DFT results

1. La5PtSe4 [I4/mmm, tetragonal]: r2SCAN+rVV10 calculated band gap Eg 0.00 eV